Relaxed structures from a DFT study of these cases:
- an O vacancy with added 2 H near the interface of Al2O3 on GaN(0001)
- an O vacancy near the interface of Al2O3 on GaN(0001)

They can include metastable forms and reference structures, such as a clean host or a free molecule. Learned potentials proposed many of the starting structures, and made any amorphous part.

A periodic cell (Al52Ga75H6N75O78), relaxed in r2SCAN:
286
Lattice="11.4785 0 0 -0.4415 11.47 0 -0.3313 -0.3754 23.6772" pbc="T T T"
N 7.87 5.468 0.037
N 8.748 2.424 0.113
N 2.535 3.975 0.065
N 10.967 4.742 0.128
N 6.973 8.527 0.144
N 0.793 10.044 0.058
N 6.546 0.147 0.236
N 0.344 1.651 0.193
N 4.765 6.24 0.172
N 3.915 9.335 0.216
N 1.695 7.028 0.256
N 10.061 7.786 0.271
N 9.157 10.849 0.281
Ga 5.175 1.464 0.684
Ga 2.165 2.172 0.694
Ga 7.364 3.708 0.668
Ga 4.313 4.447 0.745
Ga 8.309 0.701 0.849
Ga 10.481 2.971 0.772
Ga 1.236 5.208 0.796
Ga 9.589 5.965 0.797
Ga 6.566 6.726 0.77
Ga 3.491 7.54 0.827
Ga 0.347 8.315 0.839
Ga 5.684 9.802 0.832
Ga 2.55 10.601 0.751
Ga 10.966 11.305 0.795
Ga 8.698 9.041 0.874
N 5.19 1.43 2.671
N 2.115 2.187 2.671
N 10.503 2.953 2.725
N 7.397 3.713 2.673
N 4.309 4.476 2.713
N 1.232 5.246 2.742
N 6.535 6.772 2.733
N 2.542 10.609 2.715
N 10.954 11.357 2.739
N 8.291 0.674 2.778
N 9.615 5.996 2.75
N 3.44 7.546 2.763
N 0.356 8.309 2.773
N 8.729 9.07 2.801
N 5.654 9.841 2.769
Ga 3.434 0.925 3.343
Ga 5.642 3.205 3.335
Ga 6.511 0.173 3.37
Ga 0.356 1.681 3.356
Ga 8.726 2.469 3.369
Ga 2.552 3.961 3.359
Ga 10.946 4.733 3.382
Ga 7.843 5.483 3.358
Ga 4.767 6.257 3.359
Ga 1.676 7.026 3.395
Ga 10.06 7.784 3.389
Ga 6.961 8.553 3.406
Ga 3.873 9.343 3.372
Ga 0.796 10.096 3.399
Ga 9.18 10.866 3.394
N 6.513 0.181 5.321
N 3.421 0.934 5.306
N 0.344 1.688 5.317
N 8.732 2.466 5.328
N 5.639 3.222 5.298
N 2.539 3.98 5.321
N 10.94 4.745 5.338
N 7.844 5.511 5.314
N 4.757 6.285 5.315
N 1.662 7.037 5.345
N 10.059 7.803 5.339
N 3.864 9.354 5.327
N 0.779 10.101 5.344
N 9.178 10.878 5.345
N 6.963 8.585 5.351
Ga 4.312 4.497 5.93
Ga 11.385 -0.088 5.987
Ga 8.281 0.679 5.965
Ga 5.182 1.448 5.953
Ga 2.1 2.199 5.972
Ga 10.501 2.96 5.971
Ga 7.4 3.734 5.957
Ga 1.221 5.256 5.986
Ga 9.607 6.02 5.961
Ga 6.527 6.792 5.951
Ga 3.431 7.564 5.951
Ga 0.341 8.318 5.984
Ga 8.743 9.089 5.972
Ga 5.63 9.871 5.96
Ga 2.539 10.627 5.972
N -0.088 -0.086 7.944
N 8.275 0.681 7.922
N 5.164 1.465 7.904
N 2.086 2.211 7.935
N 10.502 2.962 7.931
N 7.4 3.748 7.912
N 4.307 4.52 7.878
N 9.598 6.031 7.911
N 6.533 6.824 7.898
N 3.422 7.582 7.903
N 0.339 8.323 7.938
N 8.759 9.102 7.923
N 5.622 9.9 7.911
N 2.52 10.639 7.924
N 1.209 5.268 7.958
Ga 8.726 2.463 8.545
Ga 5.622 3.246 8.523
Ga 2.564 3.99 8.543
Ga 4.762 6.308 8.494
Ga 6.97 8.632 8.507
Ga 3.854 9.377 8.535
Ga 6.495 0.222 8.573
Ga 3.412 0.943 8.579
Ga 0.331 1.684 8.611
Ga 10.892 4.758 8.568
Ga 7.836 5.539 8.555
Ga 1.669 7.068 8.567
Ga 10.058 7.798 8.579
Ga 0.775 10.096 8.611
Ga 9.179 10.894 8.574
N 4.776 6.338 10.421
N 6.981 8.701 10.437
N 6.452 0.291 10.537
N 3.378 0.951 10.539
N 8.723 2.476 10.486
N 5.612 3.279 10.462
N 2.588 3.997 10.508
N 10.859 4.767 10.537
N 7.808 5.555 10.518
N 10.061 7.776 10.534
N 3.839 9.405 10.475
N 9.192 10.92 10.521
N 0.315 1.67 10.598
N 1.688 7.057 10.55
N 0.775 10.049 10.582
Ga 1.206 5.244 10.983
Ga 10.458 2.962 11.149
Ga 7.384 3.746 11.05
Ga 4.357 4.586 11.101
Ga 6.513 6.9 11.058
Ga 3.48 7.614 11.073
Ga 8.769 9.138 11.082
Ga 5.618 9.946 11.058
Ga 8.26 0.698 11.19
Ga 5.093 1.565 11.202
Ga 2.084 2.232 11.17
Ga 0.33 8.261 11.249
Ga 2.516 10.634 11.201
Ga -0.095 -0.148 11.28
Ga 9.53 6.044 11.269
H 8.295 0.656 12.728
O 1.066 5.067 12.804
O 6.63 7.441 12.808
O 7.32 3.411 12.885
O 3.889 7.57 12.866
O 9.118 9.02 12.908
O 5.34 10.009 12.881
O 4.64 2.114 12.988
O 1.801 2.394 13.022
O 4.73 4.814 12.964
O 10.401 3.05 13.082
O 9.045 6.184 13.128
O -0.29 10.873 13.098
O 2.541 10.889 13.076
O 0.254 7.918 13.168
Al 8.178 7.74 13.656
Al 5.653 3.397 13.79
Al 0.569 3.601 13.766
Al 5.34 8.396 13.796
Al 8.738 2.947 13.918
Al 4.035 6.161 13.911
Al 0.853 6.419 13.928
Al 4.13 10.825 13.931
Al 10.602 9.295 14.065
Al 1.524 -0.126 14.276
Al 3.066 2.437 14.323
O 2.457 6.168 14.734
O 8.667 1.38 14.806
O -0.29 5.316 14.837
O 6.99 8.662 14.845
Al 9.371 5.805 14.898
O 5.465 0.485 14.955
O 5.164 6.903 14.98
O 4.202 9.38 14.966
O 0.322 1.105 15.147
O 4.315 3.502 15.125
O 9.644 7.671 15.116
O 2.969 0.82 15.175
O 6.771 2.993 15.219
O 1.72 3.559 15.196
O 9.067 4.067 15.206
O 0.635 9.805 15.183
O 9.42 10.278 15.208
Al 10.114 0.525 15.387
Al 6.977 1.17 15.563
O 7.546 5.95 15.677
Al 7.946 9.68 15.962
Al 2.261 5.051 16.116
Al 6.503 7.338 16.107
Al 7.551 4.238 16.321
Al 4.39 0.776 16.471
O 7.154 11.114 16.535
Al -0.331 4.825 16.642
Al 3.932 9.092 16.64
H 2.342 8.562 16.755
Al 4.613 3.624 16.883
H 1.238 -0.096 17.044
Al 0.531 1.501 16.968
O 9.751 5.867 16.978
Al 9.614 7.648 17.039
Al 0.841 9.695 16.958
O 10.256 0.975 17.096
O 6.042 1.473 17.146
O 1.023 5.738 17.069
O 7.951 8.299 17.094
O -0.169 3.201 17.346
O 5.24 8.019 17.297
O 3.69 2.178 17.398
O 3.451 4.88 17.384
O 3.897 10.705 17.42
O 6.087 4.407 17.463
O 10.792 8.918 17.491
O 8.608 3.785 17.75
Al 9.546 2.348 18.028
Al 7.026 0.391 18.062
O 1.319 1.579 18.668
Al 9.116 5.307 18.72
O 1.584 9.868 18.669
O 8.357 1.175 18.796
O 9.73 7.192 19.031
Al 5.061 7.635 19.021
Al 3.288 2.303 19.135
Al 2.923 5.319 19.187
Al 10.247 9.222 19.219
O 5.828 10.758 19.207
Al 5.931 4.622 19.274
O 10.799 4.853 19.336
O 8.641 10.082 19.326
Al 4.011 10.58 19.334
Al 1.489 -0.046 19.444
Al 0.365 3.228 19.378
O 2.153 3.726 19.393
O 4.653 5.972 19.377
O 1.704 6.634 19.444
O 3.721 8.741 19.366
O -0.661 10.943 19.473
O 10.42 2.154 19.565
Al 9.772 0.428 19.662
O 3.381 0.541 19.66
O 4.855 3.218 19.675
O 7.599 5.163 19.727
Al 1.931 8.396 19.702
Al -0.137 6.561 19.787
Al 7.06 9.678 19.839
O 6.483 8.066 19.899
O 0.117 8.421 20.149
O 1.582 -0.313 21.276
O 0.529 3.489 21.319
O 3.046 5.132 21.327
O 3.981 10.552 21.335
O 9.273 0.564 21.415
O 6.725 2.043 21.373
O 3.4 2.258 21.506
O 5.821 4.757 21.496
O 10.769 6.205 21.517
O 2.052 8.603 21.514
Al 5.249 2.913 21.563
O 8.966 3.806 21.598
O 7.206 9.73 21.614
Al 3.2 0.411 21.711
Al 7.628 5.098 21.661
O 8.019 6.891 21.72
O 4.837 7.612 21.741
O 9.995 9.204 21.729
Al 2.236 3.642 21.832
Al 0.473 9.528 21.803
Al 8.351 2.083 21.891
Al 10.623 4.42 21.919
Al 6.63 8.037 21.871
Al 4.472 5.869 21.981
Al 3.674 8.958 22.046
Al 9.646 7.452 22.113
Al 8.738 10.423 22.14
H -0.005 1.26 22.849
H 6.249 -0.256 22.892
H 1.375 6.68 22.912
N 5.262 2.845 23.646
N 3.115 0.489 23.668

A periodic cell (Al52Ga75H6N75O78, charge +4), relaxed in r2SCAN:
286
Lattice="11.4785 0 0 -0.4415 11.47 0 -0.3313 -0.3754 23.6772" pbc="T T T"
N 3.421 0.879 0.008
N 7.851 5.487 0.04
N 8.738 2.443 0.102
N 2.532 4 0.106
N 10.954 4.781 0.13
N 0.808 10.088 0.054
N 6.548 0.164 0.244
N 0.339 1.686 0.2
N 4.742 6.258 0.188
N 6.96 8.539 0.168
N 1.689 7.056 0.293
N 10.043 7.84 0.283
N 3.928 9.368 0.293
N 9.181 10.866 0.285
Ga 5.17 1.479 0.7
Ga 2.15 2.195 0.741
Ga 7.358 3.724 0.691
Ga 10.472 3.005 0.779
Ga 4.313 4.461 0.784
Ga 1.22 5.24 0.831
Ga 9.577 6.002 0.811
Ga 6.55 6.741 0.804
Ga 2.547 10.627 0.81
Ga 10.977 11.341 0.824
Ga 8.316 0.718 0.856
Ga 3.477 7.561 0.875
Ga 0.341 8.349 0.855
Ga 8.685 9.072 0.906
Ga 5.699 9.829 0.889
N 5.181 1.448 2.674
N 2.107 2.207 2.695
N 10.496 2.976 2.724
N 7.388 3.73 2.676
N 4.303 4.491 2.731
N 6.522 6.788 2.749
N 2.534 10.629 2.748
N 8.288 0.693 2.777
N 1.221 5.265 2.763
N 9.604 6.021 2.753
N 3.432 7.562 2.795
N 0.346 8.336 2.781
N 8.717 9.092 2.819
N 5.653 9.86 2.804
N 10.952 11.379 2.754
Ga 5.635 3.22 3.349
Ga 6.508 0.195 3.381
Ga 3.428 0.946 3.366
Ga 0.345 1.704 3.372
Ga 8.722 2.487 3.37
Ga 2.541 3.982 3.38
Ga 10.932 4.753 3.393
Ga 7.835 5.5 3.367
Ga 4.757 6.272 3.385
Ga 1.661 7.047 3.412
Ga 10.052 7.806 3.402
Ga 6.956 8.567 3.428
Ga 3.867 9.36 3.397
Ga 0.785 10.115 3.424
Ga 9.175 10.886 3.405
N 6.503 0.195 5.326
N 3.412 0.949 5.323
N 0.336 1.705 5.33
N 8.726 2.483 5.326
N 5.629 3.236 5.308
N 2.527 3.995 5.339
N 10.928 4.759 5.347
N 7.834 5.526 5.318
N 4.742 6.296 5.337
N 3.851 9.366 5.345
N 9.171 10.89 5.35
N 1.646 7.051 5.357
N 10.049 7.818 5.35
N 6.952 8.595 5.364
N 0.769 10.113 5.364
Ga 8.275 0.694 5.945
Ga 5.175 1.46 5.949
Ga 7.394 3.749 5.945
Ga 4.299 4.507 5.938
Ga 11.375 -0.073 5.984
Ga 2.091 2.214 5.977
Ga 10.493 2.975 5.97
Ga 1.208 5.272 5.987
Ga 9.596 6.034 5.958
Ga 6.515 6.803 5.95
Ga 3.411 7.576 5.955
Ga 0.329 8.329 5.992
Ga 8.73 9.102 5.969
Ga 5.62 9.882 5.954
Ga 2.529 10.641 5.976
N -0.099 -0.077 7.947
N 8.268 0.692 7.899
N 5.158 1.471 7.907
N 10.497 2.972 7.943
N 7.394 3.76 7.905
N 4.289 4.524 7.899
N 9.585 6.04 7.914
N 6.512 6.83 7.902
N 3.393 7.59 7.914
N 8.734 9.111 7.926
N 5.603 9.901 7.909
N 2.508 10.649 7.936
N 2.082 2.221 7.956
N 1.193 5.279 7.971
N 0.326 8.327 7.956
Ga 6.498 0.219 8.524
Ga 8.713 2.466 8.51
Ga 5.624 3.252 8.489
Ga 2.537 4.006 8.537
Ga 7.822 5.552 8.529
Ga 4.738 6.324 8.468
Ga 6.945 8.635 8.49
Ga 3.837 9.378 8.518
Ga 9.161 10.907 8.539
Ga 3.41 0.947 8.559
Ga 0.326 1.688 8.59
Ga 10.882 4.771 8.557
Ga 1.649 7.067 8.578
Ga 10.036 7.81 8.557
Ga 0.761 10.103 8.59
N 5.628 3.277 10.449
N 4.733 6.35 10.409
N 6.93 8.691 10.441
N 6.472 0.273 10.489
N 8.709 2.468 10.459
N 2.556 4.012 10.542
N 10.838 4.774 10.547
N 7.783 5.574 10.507
N 10.022 7.794 10.521
N 3.817 9.395 10.478
N 9.166 10.93 10.492
N 3.399 0.948 10.557
N 0.328 1.665 10.621
N 1.66 7.043 10.606
N 0.759 10.054 10.575
Ga 7.407 3.76 11.008
Ga 4.354 4.581 10.997
Ga 1.161 5.24 11.049
Ga 6.467 6.896 11.014
Ga 8.718 9.152 11.011
Ga 5.586 9.965 11.021
Ga 5.156 1.534 11.097
Ga 2.099 2.228 11.116
Ga 10.439 2.953 11.069
Ga 3.452 7.617 11.07
Ga -0.131 -0.166 11.224
Ga 8.254 0.698 11.17
Ga 9.507 6.061 11.225
Ga 0.287 8.27 11.214
Ga 2.502 10.625 11.158
H 8.236 0.668 12.712
O 6.46 7.384 12.831
O 7.437 3.498 12.883
O 4.805 4.814 12.87
O 0.902 5.001 12.923
O 3.895 7.574 12.921
O 8.894 9.057 12.864
O 5.244 10.096 12.862
O 4.881 2.028 12.973
O 10.437 2.932 13.027
O 1.996 2.419 13.081
O 8.988 6.192 13.112
O 0.097 7.895 13.116
O -0.424 10.77 13.068
O 2.481 10.829 13.079
Al 0.597 3.386 13.647
Al 8.032 7.707 13.56
Al 5.763 3.486 13.685
Al 5.27 8.523 13.689
Al 4.004 6.064 13.802
Al 8.854 3.016 13.902
Al 0.779 6.457 13.938
Al 10.398 9.218 13.97
Al 4.06 10.892 14.02
Al 3.45 2.169 14.062
Al 1.014 11.063 14.154
O 2.414 6.237 14.652
O 8.736 1.418 14.789
Al 9.305 5.986 14.881
O 6.739 8.462 14.948
O 5.715 0.361 14.989
O 4.233 3.517 14.968
O 9.268 7.849 15.03
O 4.257 9.378 15.041
O 3.348 0.716 15.109
O 0.561 0.816 15.117
O 0.583 9.581 15.101
O 6.804 3.097 15.17
O 9.33 4.141 15.236
O -0.348 5.953 15.179
O 9.345 10.298 15.242
Al 10.244 0.498 15.265
Al 7.073 1.338 15.427
O 0.646 3.407 15.4
O 4.807 6.478 15.367
O 7.531 5.829 15.608
Al 8.087 9.266 15.934
Al 10.907 4.515 16.236
Al 3.172 6.56 16.216
Al 6.423 7.101 16.193
Al 7.472 4.217 16.399
Al 4.634 0.902 16.483
Al 5.175 9.675 16.515
Al 0.61 1.979 16.623
Al 4.382 3.947 16.697
Al 0.752 9.112 16.741
O 6.865 10.395 16.744
O 10.413 1.308 16.799
O 1.893 7.651 16.94
O 6.386 1.404 17.081
O 7.871 7.965 17.186
O 3.938 2.343 17.291
O 3.228 5.188 17.332
O 9.778 5.767 17.266
O 5.235 8.034 17.307
O 5.949 4.539 17.399
Al 9.498 7.465 17.53
O 10.689 8.781 17.488
O 4.135 10.815 17.457
O -0.222 3.475 17.639
H 2.529 10.388 17.59
O 8.513 3.615 17.748
H 1.638 7.145 17.752
O 1.603 10.192 17.905
Al 7.194 0.208 18.021
Al 9.66 2.301 18.008
O 1.542 1.47 18.09
O 8.591 0.99 18.607
Al 9.065 4.989 18.798
Al 3.276 2.306 18.943
Al 5.02 7.72 19.05
Al 1.55 0.036 19.164
O 2.085 3.647 19.291
Al 5.862 4.664 19.283
O 9.772 7.397 19.315
Al 10.32 9.255 19.3
O 5.933 10.818 19.337
O -0.569 10.969 19.277
Al 2.974 5.193 19.359
O 4.605 6.05 19.36
O 1.642 6.514 19.379
O 3.629 8.843 19.372
O 8.711 10.065 19.377
O 3.396 0.565 19.528
Al 0.278 3.409 19.46
Al 4.148 10.678 19.489
O 10.552 2.094 19.562
O 4.707 3.339 19.648
O 10.658 4.907 19.644
Al 9.875 0.397 19.695
O 7.549 5.134 19.698
Al -0.194 6.61 19.928
O 6.446 8.11 19.92
Al 2.082 8.174 19.942
Al 7.139 9.669 19.917
O 0.376 8.57 20.002
O 1.209 11.125 21.097
O 6.734 2.131 21.282
O 0.555 3.571 21.339
O 3.041 5.114 21.282
O 9.288 0.579 21.396
O 3.969 10.597 21.365
O 3.396 2.253 21.534
O 5.787 4.795 21.472
Al 5.23 2.933 21.601
O 8.968 3.845 21.585
O 10.882 6.346 21.647
O 10.105 9.241 21.622
Al 7.601 5.103 21.716
O 8.027 6.892 21.707
O 4.817 7.639 21.742
O 2.105 8.513 21.659
O 7.29 9.697 21.666
Al 3.156 0.447 21.767
Al 0.55 9.584 21.825
Al 8.339 2.114 21.902
Al 2.241 3.62 21.92
Al 10.625 4.502 21.934
Al 6.636 8.034 21.93
Al 4.454 5.89 22.025
Al 9.633 7.511 22.143
Al 3.717 9.005 22.164
Al 8.804 10.444 22.16
H 6.254 -0.252 22.902
H -0.011 1.298 22.856
H 1.358 6.708 22.952
N 5.258 2.863 23.637

A periodic cell (Al52Ga75H6N75O78, charge +4), relaxed in r2SCAN:
286
Lattice="11.4785 0 0 -0.4415 11.47 0 -0.3313 -0.3754 23.6772" pbc="T T T"
N 3.467 0.877 0
N 2.579 3.979 0.05
N 8.796 2.454 0.122
N 11.007 4.778 0.137
N 7.91 5.492 0.059
N 0.851 10.095 0.066
N 6.589 0.17 0.24
N 0.382 1.687 0.203
N 4.793 6.273 0.185
N 6.989 8.547 0.165
N 1.732 7.053 0.282
N 10.086 7.858 0.259
N 3.97 9.365 0.262
N 9.231 10.887 0.261
Ga 5.212 1.479 0.698
Ga 2.192 2.193 0.732
Ga 7.406 3.729 0.701
Ga 10.524 3.008 0.801
Ga 4.347 4.463 0.758
Ga 1.28 5.229 0.813
Ga 9.633 6.016 0.812
Ga 6.598 6.745 0.81
Ga 2.592 10.624 0.81
Ga 11.018 11.346 0.833
Ga 8.356 0.722 0.854
Ga 3.516 7.564 0.867
Ga 0.381 8.348 0.85
Ga 8.728 9.089 0.888
Ga 5.73 9.838 0.883
N 5.206 1.445 2.668
N 2.135 2.201 2.685
N 10.522 2.973 2.736
N 7.411 3.727 2.676
N 4.327 4.487 2.709
N 1.254 5.256 2.748
N 6.548 6.786 2.749
N 2.564 10.622 2.742
N 8.312 0.689 2.773
N 9.633 6.021 2.751
N 3.459 7.56 2.785
N 0.371 8.329 2.775
N 8.74 9.093 2.803
N 5.674 9.857 2.796
N 10.976 11.375 2.758
Ga 5.656 3.218 3.346
Ga 6.53 0.191 3.38
Ga 3.452 0.94 3.363
Ga 0.373 1.7 3.374
Ga 8.743 2.483 3.374
Ga 2.569 3.975 3.376
Ga 10.962 4.753 3.39
Ga 7.86 5.497 3.369
Ga 4.779 6.266 3.379
Ga 1.687 7.039 3.404
Ga 10.073 7.807 3.4
Ga 6.978 8.567 3.424
Ga 3.892 9.353 3.4
Ga 0.81 10.107 3.419
Ga 9.195 10.883 3.406
N 6.507 0.183 5.323
N 3.42 0.935 5.316
N 0.344 1.694 5.326
N 8.726 2.474 5.325
N 5.634 3.226 5.303
N 2.537 3.982 5.333
N 10.934 4.751 5.341
N 7.836 5.514 5.317
N 4.748 6.284 5.329
N 1.655 7.039 5.348
N 10.05 7.809 5.347
N 3.86 9.351 5.344
N 9.172 10.881 5.349
N 6.953 8.585 5.361
N 0.778 10.1 5.355
Ga 4.308 4.496 5.941
Ga 11.381 -0.087 5.976
Ga 8.274 0.687 5.95
Ga 5.18 1.45 5.951
Ga 2.099 2.2 5.975
Ga 10.494 2.962 5.963
Ga 7.393 3.738 5.956
Ga 1.214 5.26 5.979
Ga 9.595 6.021 5.956
Ga 6.516 6.793 5.953
Ga 3.418 7.562 5.957
Ga 0.335 8.315 5.983
Ga 8.727 9.092 5.97
Ga 5.623 9.873 5.965
Ga 2.536 10.626 5.974
N -0.11 -0.099 7.932
N 8.248 0.682 7.902
N 5.149 1.454 7.902
N 2.075 2.197 7.948
N 10.479 2.948 7.927
N 7.372 3.743 7.918
N 4.285 4.509 7.899
N 9.56 6.017 7.911
N 6.494 6.815 7.905
N 3.384 7.569 7.917
N 0.313 8.306 7.944
N 8.708 9.093 7.925
N 5.587 9.889 7.923
N 2.5 10.626 7.928
N 1.179 5.26 7.956
Ga 6.48 0.209 8.547
Ga 8.698 2.455 8.524
Ga 5.601 3.225 8.516
Ga 2.529 3.987 8.522
Ga 10.864 4.744 8.535
Ga 7.792 5.534 8.546
Ga 4.725 6.305 8.487
Ga 10.017 7.79 8.535
Ga 6.918 8.614 8.505
Ga 3.819 9.357 8.535
Ga 9.146 10.895 8.52
Ga 3.407 0.92 8.56
Ga 0.31 1.668 8.576
Ga 1.635 7.046 8.571
Ga 0.751 10.083 8.578
N 4.703 6.331 10.435
N 6.441 0.266 10.513
N 3.386 0.903 10.539
N 8.683 2.459 10.477
N 5.577 3.239 10.478
N 2.534 3.989 10.505
N 10.808 4.734 10.517
N 7.727 5.553 10.533
N 9.981 7.766 10.491
N 6.881 8.667 10.466
N 3.776 9.365 10.498
N 9.135 10.912 10.463
N 0.294 1.635 10.589
N 1.624 7.013 10.596
N 0.733 10.027 10.558
Ga 7.351 3.727 11.042
Ga 4.313 4.558 11.02
Ga 1.134 5.198 11.008
Ga 8.685 9.139 10.965
Ga 5.542 9.961 11.046
Ga 2.087 2.188 11.07
Ga 10.423 2.921 11.082
Ga 6.416 6.886 11.075
Ga 3.407 7.586 11.092
Ga 8.231 0.678 11.171
Ga 5.104 1.507 11.192
Ga 9.486 6.018 11.177
Ga 0.244 8.244 11.183
Ga 2.461 10.608 11.18
Ga 10.875 11.277 11.191
H 8.286 0.629 12.71
O 8.836 9.04 12.816
O 1.958 2.368 12.924
O 7.32 3.38 12.893
O 4.757 4.784 12.893
O 0.82 4.94 12.862
O 6.404 7.439 12.943
O 5.118 10.145 12.867
O 3.83 7.516 12.954
O -0.496 10.672 13.013
O 4.769 1.885 13.091
O 10.424 2.885 13.086
O 8.984 6.125 13.07
O 0.005 7.839 13.064
O 2.365 10.845 13.117
Al 8.071 7.621 13.442
Al 0.621 3.332 13.622
Al 5.617 3.374 13.71
Al 5.097 8.582 13.721
Al 0.675 6.396 13.845
Al 8.784 2.956 13.87
Al 3.951 6.013 13.877
Al 10.306 9.187 13.945
Al 3.943 11.065 14.011
Al 0.88 10.908 14.134
Al 3.043 2.356 14.358
O 2.287 6.112 14.587
O 8.651 1.374 14.793
Al 9.214 5.872 14.881
O 4.141 3.649 15.014
O 9.102 7.83 14.965
O 4.053 9.449 15.029
O 5.788 0.129 15.105
O 0.536 0.691 15.107
O -0.437 5.82 15.094
O 0.443 9.421 15.096
O 3.43 0.82 15.213
O 6.592 3.018 15.217
O 1.46 3.105 15.189
O 8.976 4.123 15.155
O 6.436 8.672 15.152
O 9.319 10.314 15.223
Al 10.225 0.537 15.268
Al 7.024 1.314 15.464
O 4.577 6.552 15.518
O 7.387 5.904 15.585
Al 8.08 9.252 15.92
Al 5.362 10.012 16.123
Al 2.803 6.362 16.235
Al 6.29 7.14 16.213
Al 7.449 4.228 16.27
Al 0.75 2.137 16.528
Al 4.583 0.93 16.626
O 10.463 1.736 16.559
Al 0.569 8.848 16.729
Al 4.381 3.966 16.75
Al -0.025 5.498 16.773
O 1.215 7.086 16.842
O 7.02 10.491 16.781
O 6.357 1.406 17.131
O 7.742 7.981 17.204
H 4.323 8.128 17.167
O 9.796 5.973 17.349
O 3.961 2.392 17.436
O 5.96 4.551 17.409
O 3.188 5.154 17.44
H 2.466 10.185 17.421
O 4.238 10.771 17.438
O 0.306 3.906 17.455
O 5.228 8.045 17.494
O 10.491 8.854 17.549
O 8.523 3.723 17.701
Al 9.296 7.583 17.789
O 1.579 9.979 17.803
Al 9.563 2.354 17.867
Al 7.21 0.226 18.048
O 1.451 1.454 17.999
O 8.662 1.001 18.506
Al 9.104 4.989 18.806
Al 1.598 0.032 19.008
Al 3.516 2.32 19.182
O 10.579 2.258 19.321
Al 0.41 3.481 19.309
Al 5.96 4.655 19.26
Al 5.053 7.688 19.327
O -0.522 11.028 19.267
O 3.403 0.503 19.395
O 2.247 3.59 19.414
Al 2.984 5.225 19.397
O 4.669 5.993 19.408
O 3.639 8.807 19.371
Al 10.334 9.334 19.397
Al 4.175 10.642 19.39
O 5.962 10.875 19.383
O 10.737 4.973 19.543
O 1.679 6.474 19.543
O 9.725 7.48 19.506
O 8.741 10.166 19.451
Al 9.96 0.518 19.642
O 4.967 3.258 19.747
O 7.612 5.176 19.715
Al 2.08 8.161 19.921
O 0.394 8.565 19.945
Al -0.153 6.655 19.958
O 6.566 8.16 19.953
Al 7.169 9.758 19.968
O 1.251 11.123 21.087
O 6.846 2.085 21.329
O 0.579 3.574 21.273
O 3.134 5.074 21.309
O 3.995 10.586 21.314
O 9.432 0.672 21.366
O 3.447 2.187 21.41
O 5.882 4.802 21.529
Al 5.368 2.932 21.62
O 9.038 3.873 21.575
O 4.851 7.641 21.637
O 2.116 8.524 21.644
O 10.178 9.289 21.601
O 10.915 6.33 21.658
O 8.063 6.913 21.739
O 7.345 9.758 21.709
Al 3.185 0.405 21.772
Al 2.279 3.583 21.841
Al 7.668 5.13 21.751
Al 0.608 9.62 21.848
Al 8.44 2.147 21.934
Al 10.696 4.498 21.949
Al 6.705 8.074 21.946
Al 4.525 5.87 22.031
Al 9.681 7.53 22.111
Al 3.734 9.008 22.131
Al 8.885 10.513 22.13
H 6.3 -0.242 22.898
H 0.022 1.301 22.859
H 1.401 6.709 22.941
N 5.303 2.861 23.626
